Crystal & Case & Functional & Remark & Result \\
\hline
a 2-atom Mn cluster on Cu(100) & lowest flat-lying form & r2SCAN+rVV10 & - & r$_{min}$(Mn-Mn) within the cluster 2.73 Å; nearest-neighbour distance to surface Cu 2.50 Å; Q$_{Bader}$ of the cluster 0.92 e; μ$_{spin}$(cluster), Hirshfeld 0.0 μ_B; metal–support adhesion energy of the whole cluster, with the free cluster held in its adsorbed shape (positive if bound) 5.37 eV \\
a 2-atom Mn cluster on TiN(111), with a full layer of F in the places of the next N & lowest heaped or upright form & r2SCAN+rVV10 & its magnetic state differs between methods; an idealized termination & r$_{min}$(Mn-Mn) within the cluster 2.85 Å; nearest-neighbour distance to surface F 2.28 Å; Q$_{Bader}$ of the cluster 0.81 e; μ$_{spin}$(cluster), Hirshfeld 10.6 μ_B; metal–support adhesion energy of the whole cluster, with the free cluster held in its adsorbed shape (positive if bound) 0.73 eV \\
Mn cluster of 4 atoms on the Si(111) surface, each top Si site bearing a single CH$_3$ & most stable isomer not lying flat on the surface & r2SCAN+rVV10 & - & r$_{min}$(Mn-Mn) within the cluster 2.73 Å; nearest-neighbour distance to surface H 3.08 Å; Q$_{Bader}$ of the cluster 0.09 e; μ$_{spin}$(cluster), Hirshfeld 19.7 μ_B; metal–support adhesion energy of the whole cluster, with the free cluster held in its adsorbed shape (positive if bound) 0.38 eV \\